a free-standing (111) film of 8 cation layers cut from polar orthorhombic (Pca21) Hf0.5Zr0.5O2, polar axis c, Hf and Zr in alternate planes, with 4 × (O replaced by 2 F) on each face per 45 Å² cell by r²SCAN+rVV10 (remark: not checked against measurements) → spacing between cation layers 1 and 2 (counted from the polarization's positive face) 3.154 Å, spacing between cation layers 2 and 3 (counted from the polarization's positive face) 2.953 Å, spacing between cation layers 3 and 4 (counted from the polarization's positive face) 2.962 Å, spacing between cation layers 4 and 5 (counted from the polarization's positive face) 2.964 Å, spacing between cation layers 5 and 6 (counted from the polarization's positive face) 2.968 Å, spacing between cation layers 6 and 7 (counted from the polarization's positive face) 2.984 Å
slab model of the tetragonal HfO2 (001) surface (P42/nmc, free-standing, 6 cation layers), indexed on a 3.6 × 3.6 × 5.2 Å cell, with 1 × (O replaced by 2 F) on each face per 25 Å² cell by r²SCAN+rVV10 (remark: not checked against measurements; the film left that phase as it relaxed, and what it became depends on the search) → spacing between cation layers 1 and 2 (counted from the surface, mean of both faces) 2.615 Å, spacing between cation layers 2 and 3 (counted from the surface, mean of both faces) 2.614 Å, spacing between cation layers 3 and 4 (counted from the surface, mean of both faces) 2.612 Å
slab model of the tetragonal ZrO2 (101) surface (P42/nmc, free-standing, 5 cation layers), indexed on a 3.6 × 3.6 × 5.2 Å cell, with 1 × (O added as a peroxide) on each face per 45 Å² cell by r²SCAN+rVV10 (remark: not checked against measurements) → spacing between cation layers 1 and 2 (counted from the surface, mean of both faces) 2.904 Å, spacing between cation layers 2 and 3 (counted from the surface, mean of both faces) 2.952 Å